Relaxed structures from a DFT study of interstitial C at the C core of the 90° Shockley partial in SiC (F-43m)

They can include metastable forms and reference structures, such as a clean host or a free molecule. Learned potentials proposed many of the starting structures, and made any amorphous part.

The defect in the dipole's cell (C289Si288, charge -1, net moment 1 μB), relaxed in r2SCAN:
577
Lattice="15.0888 -15.1411 0.0158 16.9147 15.1411 -0.0209 0 0 12.3218" pbc="T T T"
C 15.714 -12.928 0.015
Si 17.461 -12.286 0.015
C 12.055 -10.417 0.015
C 17.396 -10.4 0.009
Si 13.836 -9.781 0.013
C 8.443 -7.883 0.019
C 13.822 -7.885 0.008
Si 15.606 -7.256 0.007
Si 10.239 -7.243 0.006
C 15.64 -5.366 0.005
Si 22.678 -4.796 0.014
Si 6.601 -4.696 0.013
Si 17.428 -4.736 0.002
C 22.699 -2.939 0.01
C 27.852 -2.916 -0.002
C 6.527 -2.804 0.008
Si 2.881 -2.196 0.014
Si 14.028 -2.197 0.001
C 2.628 -0.309 0.036
C 14.287 -0.314 0.002
Si 0.825 0.32 0.009
Si 6.056 0.362 0.019
C 16.274 2.21 -0.004
C 27.265 2.153 0.014
Si 18.08 2.838 -0.006
Si 29.041 2.825 0.003
Si 12.823 2.902 -0.002
C 18.153 4.731 -0.001
C 23.548 4.687 0.015
C 12.866 4.768 0.002
Si 19.953 5.349 0.003
Si 25.35 5.324 0.007
Si 14.63 5.379 0
C 9.34 7.247 -0.008
C 14.637 7.256 0.002
C 19.968 7.25 0.002
Si 11.103 7.863 0.012
Si 16.402 7.888 -0.002
Si 21.757 7.886 0.006
C 11.079 9.725 0.032
C 16.367 9.774 -0.004
C 21.732 9.789 -0.002
Si 12.827 10.359 -0.004
Si 18.131 10.408 -0.006
C 18.038 12.297 -0.011
Si 14.48 12.909 -0.018
Si 24.441 -2.314 0.091
Si 10.911 0.504 0.138
Si 23.536 2.749 0.052
C 24.634 -0.493 0.272
Si 8.814 0.508 1.167
C 9.409 -2.732 1.45
C 25.518 -0.257 1.448
C 20.034 -10.366 1.531
Si 16.507 -9.773 1.549
C 11.13 -7.887 1.549
C 16.489 -7.887 1.546
C 21.778 -7.879 1.534
Si 12.928 -7.255 1.55
Si 18.259 -7.253 1.543
Si 23.549 -7.28 1.545
C 12.963 -5.353 1.548
C 18.284 -5.374 1.543
C 7.55 -5.297 1.549
Si 20.058 -4.757 1.543
Si 9.366 -4.662 1.509
Si 14.768 -4.73 1.546
C 20.128 -2.88 1.541
C 14.871 -2.838 1.546
Si 11.335 -2.151 1.526
Si 16.689 -2.206 1.537
C 26.939 -0.461 1.506
C 22.107 -0.398 1.542
C 16.924 -0.32 1.524
Si 18.755 0.304 1.497
Si 30.203 0.309 1.529
C 3.266 2.229 1.537
C 13.645 2.221 1.538
C 18.957 2.195 1.527
C 8.449 2.321 1.466
Si 15.424 2.849 1.538
Si 20.799 2.792 1.532
Si 4.986 2.905 1.518
Si 10.2 2.951 1.523
C 15.495 4.737 1.539
C 20.848 4.704 1.54
C 26.246 4.66 1.545
C 10.22 4.799 1.535
Si 6.7 5.407 1.506
Si 11.989 5.388 1.54
Si 17.276 5.366 1.538
C 11.989 7.251 1.549
C 17.292 7.258 1.539
C 22.667 7.252 1.548
Si 13.749 7.877 1.542
Si 19.073 7.889 1.539
C 13.717 9.752 1.543
C 19.044 9.786 1.537
Si 15.466 10.396 1.536
Si 20.823 10.43 1.536
C 15.38 12.282 1.529
Si 17.119 12.93 1.528
C 16.913 14.821 1.526
C 13.06 -12.937 1.556
Si 14.819 -12.297 1.556
C 14.741 -10.407 1.552
Si 11.129 -9.808 1.557
Si 7.545 -7.234 1.56
C 23.542 -5.432 1.55
Si 25.287 -4.792 1.6
C 3.83 -2.813 1.558
Si 21.9 -2.274 1.553
Si 27.011 -2.337 1.566
Si 5.614 -2.144 1.571
C 5.344 -0.256 1.616
C 11.752 -0.299 1.588
Si 3.489 0.343 1.568
Si 13.495 0.329 1.557
C 24.341 2.151 1.638
Si 26.255 2.703 1.566
Si 22.657 5.322 1.562
C 25.258 -2.927 1.661
Si 23.893 0.242 1.931
C 9.091 -0.276 2.893
Si 8.6 -2.104 3.022
Si 21.298 0.258 3.045
Si 7.58 2.951 3.015
C 7.582 4.805 3.041
C 15.722 -12.927 3.097
Si 17.47 -12.286 3.097
C 12.059 -10.416 3.094
C 17.399 -10.402 3.089
Si 13.838 -9.78 3.091
Si 19.152 -9.759 3.081
C 8.442 -7.884 3.098
C 13.824 -7.886 3.088
C 19.133 -7.888 3.082
Si 15.607 -7.256 3.086
Si 20.897 -7.27 3.077
Si 10.235 -7.232 3.086
C 15.64 -5.368 3.084
C 20.902 -5.415 3.081
C 10.255 -5.303 3.072
Si 22.67 -4.831 3.085
Si 12.078 -4.704 3.087
Si 17.425 -4.737 3.082
Si 6.653 -4.639 3.095
C 22.671 -3.009 3.086
C 17.519 -2.852 3.08
C 27.873 -2.916 3.115
C 12.159 -2.805 3.096
C 6.648 -2.669 3.094
Si 2.874 -2.198 3.093
Si 14.018 -2.191 3.089
Si 19.309 -2.227 3.077
C 2.638 -0.307 3.093
C 14.286 -0.308 3.11
C 19.504 -0.34 3.068
C 29.4 -0.335 3.081
Si 0.839 0.321 3.082
Si 10.862 0.348 3.09
Si 16.095 0.322 3.083
Si 27.591 0.278 3.069
C 11.014 2.239 3.058
C 16.28 2.211 3.075
C 21.645 2.153 3.102
C 27.269 2.165 3.085
C 5.826 2.353 3.07
Si 18.084 2.837 3.07
Si 29.045 2.828 3.072
Si 12.789 2.857 3.073
C 12.846 4.738 3.079
C 18.158 4.733 3.075
C 23.543 4.69 3.131
Si 25.351 5.324 3.089
Si 9.344 5.407 3.07
Si 14.619 5.364 3.078
Si 19.958 5.354 3.079
C 14.63 7.245 3.081
C 9.339 7.259 3.076
C 19.977 7.263 3.078
Si 11.105 7.865 3.089
Si 16.398 7.882 3.079
Si 21.772 7.904 3.083
C 11.088 9.722 3.108
C 16.364 9.769 3.077
C 21.764 9.829 3.076
Si 12.835 10.358 3.095
Si 18.128 10.405 3.075
C 18.034 12.295 3.07
Si 14.492 12.914 3.076
Si 24.343 -2.279 3.242
Si 6.019 0.503 3.218
Si 23.521 2.761 3.175
C 23.732 -0.488 3.831
Si 8.109 0.513 4.251
C 22.237 -0.502 4.455
C 8.44 2.323 4.549
C 13.056 -12.935 4.638
Si 14.819 -12.297 4.637
C 14.74 -10.407 4.633
C 20.033 -10.362 4.631
Si 11.151 -9.78 4.634
Si 16.507 -9.773 4.63
C 11.14 -7.872 4.626
C 16.489 -7.887 4.627
C 21.78 -7.878 4.618
Si 18.258 -7.255 4.622
Si 23.549 -7.275 4.631
Si 7.543 -7.233 4.638
Si 12.934 -7.248 4.627
C 12.968 -5.352 4.623
C 18.282 -5.379 4.622
C 23.545 -5.423 4.636
C 7.549 -5.3 4.634
Si 20.056 -4.768 4.619
Si 9.363 -4.664 4.624
Si 14.77 -4.73 4.624
C 20.119 -2.9 4.62
C 3.813 -2.832 4.627
C 14.874 -2.842 4.624
C 9.401 -2.734 4.62
Si 21.89 -2.329 4.612
Si 26.967 -2.269 4.629
Si 16.685 -2.206 4.62
Si 5.579 -2.145 4.631
C 26.754 -0.378 4.562
C 16.914 -0.32 4.623
Si 13.43 0.341 4.646
Si 18.713 0.313 4.606
Si 30.218 0.312 4.615
C 3.259 2.229 4.627
C 13.633 2.223 4.618
C 18.937 2.205 4.617
Si 15.421 2.846 4.615
Si 20.768 2.818 4.62
Si 26.348 2.808 4.642
Si 4.982 2.911 4.622
Si 10.195 2.905 4.596
C 15.492 4.734 4.618
C 20.836 4.722 4.626
C 26.284 4.715 4.626
C 10.216 4.771 4.605
Si 22.645 5.344 4.646
Si 6.701 5.404 4.592
Si 11.984 5.377 4.619
Si 17.275 5.363 4.617
C 11.986 7.243 4.627
C 17.29 7.254 4.618
C 22.662 7.263 4.63
Si 13.75 7.867 4.624
Si 19.071 7.884 4.619
C 13.723 9.737 4.627
C 19.04 9.779 4.615
Si 15.469 10.392 4.62
Si 20.818 10.421 4.615
C 15.388 12.279 4.617
Si 17.126 12.929 4.614
C 16.935 14.823 4.612
Si 25.299 -4.806 4.663
C 25.278 -2.954 4.707
Si 11.291 -2.153 4.651
C 5.171 -0.283 4.685
C 11.57 -0.268 4.694
Si 3.428 0.335 4.653
C 24.567 2.156 4.733
Si 24.984 0.266 4.946
C 7.83 -0.283 5.961
Si 21.463 0.256 6.045
Si 19.322 -2.222 6.149
Si 8.321 -2.137 6.095
C 19.594 -0.338 6.106
C 29.376 -0.339 6.144
Si 27.57 0.26 6.103
C 21.678 2.159 6.135
C 5.878 2.257 6.146
Si 7.59 2.937 6.102
C 7.581 4.791 6.126
Si 9.346 5.391 6.144
C 15.72 -12.926 6.18
Si 17.465 -12.283 6.178
C 12.057 -10.414 6.176
C 17.399 -10.396 6.171
Si 13.838 -9.779 6.174
Si 19.151 -9.741 6.163
C 8.442 -7.88 6.179
C 13.823 -7.883 6.169
C 19.138 -7.869 6.163
Si 15.607 -7.255 6.167
Si 20.908 -7.252 6.159
Si 10.239 -7.241 6.166
C 15.639 -5.365 6.166
C 20.926 -5.381 6.162
C 10.269 -5.328 6.152
Si 22.701 -4.783 6.175
Si 6.602 -4.695 6.174
Si 12.086 -4.716 6.163
Si 17.427 -4.735 6.162
C 22.752 -2.903 6.175
C 27.852 -2.915 6.168
C 6.528 -2.803 6.169
C 12.189 -2.823 6.162
C 17.524 -2.847 6.16
Si 2.884 -2.197 6.179
Si 14.025 -2.197 6.163
C 2.637 -0.309 6.205
C 14.282 -0.314 6.165
Si 0.838 0.322 6.184
Si 16.079 0.322 6.154
Si 6.057 0.362 6.18
C 16.271 2.211 6.158
C 27.276 2.158 6.175
C 11.07 2.348 6.152
Si 18.075 2.842 6.155
Si 23.541 2.758 6.213
Si 29.05 2.828 6.164
Si 12.823 2.901 6.158
C 18.151 4.733 6.16
C 23.545 4.687 6.185
C 12.866 4.767 6.161
Si 25.35 5.329 6.165
Si 14.63 5.378 6.161
Si 19.949 5.354 6.164
C 9.341 7.244 6.151
C 14.638 7.254 6.164
C 19.966 7.254 6.163
Si 11.104 7.859 6.169
Si 16.403 7.885 6.16
Si 21.755 7.889 6.167
C 11.081 9.72 6.19
C 16.369 9.771 6.16
C 21.732 9.791 6.159
Si 12.829 10.358 6.162
Si 18.133 10.406 6.158
C 18.042 12.295 6.155
Si 14.478 12.907 6.151
Si 24.523 -2.312 6.303
Si 10.912 0.503 6.298
C 25.064 -0.494 6.755
Si 8.814 0.507 7.328
C 26.592 -0.493 7.498
C 9.409 -2.732 7.611
C 22.138 -0.381 7.625
C 8.449 2.32 7.627
C 13.061 -12.936 7.717
Si 14.82 -12.296 7.718
C 14.741 -10.406 7.713
C 20.033 -10.367 7.692
Si 11.13 -9.806 7.716
Si 16.508 -9.771 7.71
C 11.129 -7.887 7.71
C 16.491 -7.885 7.707
C 21.776 -7.883 7.695
Si 12.928 -7.255 7.71
Si 18.261 -7.25 7.704
Si 23.547 -7.292 7.705
Si 7.544 -7.232 7.721
C 12.962 -5.353 7.709
C 18.288 -5.37 7.702
C 23.541 -5.448 7.71
C 7.55 -5.297 7.71
Si 20.063 -4.753 7.701
Si 9.366 -4.661 7.671
Si 14.767 -4.73 7.707
C 20.139 -2.871 7.693
C 3.832 -2.814 7.721
C 14.87 -2.837 7.708
Si 21.915 -2.271 7.699
Si 26.964 -2.329 7.714
Si 11.334 -2.151 7.688
Si 16.686 -2.205 7.699
Si 5.616 -2.145 7.732
C 16.919 -0.319 7.689
Si 3.495 0.344 7.732
Si 13.494 0.33 7.72
Si 18.744 0.31 7.662
Si 30.185 0.31 7.687
C 3.268 2.229 7.7
C 13.643 2.221 7.7
C 18.953 2.199 7.689
Si 26.267 2.722 7.714
Si 15.422 2.85 7.701
Si 20.792 2.803 7.691
Si 4.987 2.905 7.68
Si 10.2 2.949 7.684
C 15.494 4.736 7.701
C 20.843 4.711 7.702
C 26.243 4.665 7.702
C 10.22 4.797 7.696
Si 22.652 5.331 7.723
Si 6.699 5.404 7.667
Si 11.989 5.384 7.7
Si 17.275 5.366 7.701
C 11.989 7.246 7.708
C 17.292 7.257 7.702
C 22.666 7.256 7.708
Si 13.748 7.875 7.704
Si 19.073 7.888 7.702
C 13.715 9.75 7.706
C 19.045 9.785 7.7
Si 15.465 10.394 7.699
Si 20.824 10.43 7.699
C 15.377 12.279 7.692
Si 17.115 12.928 7.691
C 16.902 14.82 7.689
Si 25.291 -4.838 7.769
C 25.263 -3 7.844
C 5.348 -0.257 7.778
C 11.751 -0.299 7.75
C 24.375 2.111 7.799
Si 23.892 0.232 7.979
C 9.09 -0.276 9.054
Si 27.414 0.262 9.145
C 17.397 -10.403 9.25
Si 19.151 -9.76 9.242
C 13.822 -7.888 9.249
C 19.13 -7.889 9.242
Si 15.606 -7.257 9.246
Si 20.894 -7.274 9.238
Si 10.235 -7.233 9.247
C 15.641 -5.367 9.244
C 20.898 -5.419 9.24
C 10.255 -5.303 9.233
Si 22.666 -4.847 9.243
Si 12.078 -4.704 9.249
Si 17.427 -4.736 9.241
C 22.667 -3.025 9.231
C 17.525 -2.849 9.237
Si 19.317 -2.224 9.232
Si 8.6 -2.104 9.184
C 19.536 -0.337 9.214
C 29.295 -0.337 9.185
Si 0.836 0.322 9.238
Si 16.097 0.323 9.249
Si 21.336 0.263 9.172
C 11.013 2.239 9.22
C 16.28 2.211 9.238
C 27.248 2.163 9.228
C 5.826 2.352 9.231
Si 18.085 2.838 9.235
Si 29.035 2.817 9.228
Si 7.581 2.949 9.176
Si 12.788 2.857 9.235
C 12.845 4.737 9.24
C 18.158 4.734 9.239
C 7.581 4.802 9.202
Si 25.351 5.325 9.249
Si 9.344 5.402 9.231
Si 14.618 5.364 9.24
Si 19.957 5.354 9.243
C 14.63 7.244 9.242
C 9.338 7.252 9.238
C 19.978 7.263 9.241
Si 16.397 7.881 9.241
Si 21.771 7.905 9.245
C 16.364 9.768 9.238
C 21.764 9.83 9.238
Si 18.128 10.404 9.237
C 18.034 12.293 9.23
Si 14.466 12.915 9.223
C 15.721 -12.927 9.257
Si 17.469 -12.286 9.258
C 12.052 -10.423 9.254
Si 13.834 -9.784 9.252
C 8.442 -7.884 9.258
Si 6.653 -4.639 9.257
C 27.846 -2.9 9.265
C 12.16 -2.805 9.258
C 6.649 -2.67 9.256
Si 2.873 -2.199 9.253
Si 14.018 -2.191 9.252
C 2.636 -0.308 9.252
C 14.288 -0.307 9.273
Si 10.861 0.348 9.252
C 21.654 2.155 9.251
Si 23.53 2.764 9.329
C 23.542 4.689 9.28
Si 11.107 7.849 9.254
C 11.09 9.697 9.275
Si 12.825 10.361 9.252
Si 24.352 -2.349 9.382
Si 6.02 0.502 9.38
C 23.84 -0.516 9.764
Si 8.109 0.512 10.414
C 22.306 -0.513 10.542
C 26.738 -0.37 10.731
Si 30.176 0.308 10.738
C 8.44 2.322 10.711
C 16.91 14.823 10.749
C 13.043 -12.939 10.791
Si 14.811 -12.301 10.795
C 14.736 -10.41 10.793
C 20.031 -10.365 10.792
Si 11.148 -9.784 10.795
Si 16.504 -9.775 10.79
C 11.14 -7.874 10.786
C 16.486 -7.889 10.787
C 21.776 -7.882 10.778
Si 12.933 -7.25 10.788
Si 18.256 -7.256 10.783
Si 23.545 -7.282 10.792
Si 7.543 -7.235 10.8
C 12.969 -5.353 10.784
C 18.28 -5.379 10.782
C 23.537 -5.432 10.797
C 7.55 -5.302 10.796
Si 20.054 -4.769 10.779
Si 25.294 -4.822 10.825
Si 9.363 -4.664 10.786
Si 14.772 -4.731 10.785
C 20.122 -2.896 10.772
C 3.812 -2.833 10.788
C 14.879 -2.842 10.784
C 9.401 -2.735 10.781
Si 21.897 -2.337 10.757
Si 26.942 -2.265 10.795
Si 11.292 -2.153 10.812
Si 16.693 -2.206 10.781
Si 5.579 -2.146 10.792
C 5.17 -0.283 10.845
C 16.932 -0.32 10.781
Si 3.427 0.334 10.811
Si 13.431 0.341 10.808
Si 18.742 0.31 10.767
C 3.258 2.228 10.787
C 13.633 2.223 10.78
C 18.945 2.201 10.777
Si 15.421 2.847 10.777
Si 20.776 2.808 10.781
Si 26.335 2.801 10.799
Si 4.981 2.91 10.783
Si 10.195 2.905 10.758
C 15.492 4.735 10.78
C 20.84 4.715 10.786
C 26.282 4.711 10.785
C 10.216 4.77 10.767
Si 22.648 5.341 10.805
Si 6.699 5.401 10.753
Si 11.984 5.375 10.783
Si 17.275 5.363 10.779
C 11.986 7.239 10.793
C 17.29 7.254 10.78
C 22.663 7.262 10.789
Si 13.748 7.869 10.783
Si 19.071 7.884 10.781
C 13.719 9.741 10.783
C 19.04 9.778 10.776
Si 15.465 10.395 10.776
Si 20.817 10.42 10.777
C 15.378 12.283 10.765
Si 17.117 12.93 10.766
C 25.26 -2.979 10.861
C 11.569 -0.268 10.856
C 24.55 2.156 10.863
Si 24.931 0.262 10.988
C 7.829 -0.283 12.123
Si 21.54 0.243 12.227
Si 19.147 -9.745 12.324
C 19.132 -7.875 12.324
Si 20.9 -7.259 12.319
C 20.91 -5.396 12.323
C 10.27 -5.329 12.313
Si 12.087 -4.716 12.324
C 12.19 -2.824 12.322
C 17.53 -2.848 12.32
Si 19.331 -2.223 12.312
Si 8.32 -2.138 12.256
C 19.631 -0.345 12.264
C 29.403 -0.339 12.289
Si 16.088 0.321 12.311
Si 27.61 0.266 12.259
C 21.688 2.147 12.294
C 5.877 2.257 12.307
C 11.071 2.349 12.313
Si 7.59 2.937 12.263
C 7.58 4.792 12.287
Si 9.345 5.393 12.306
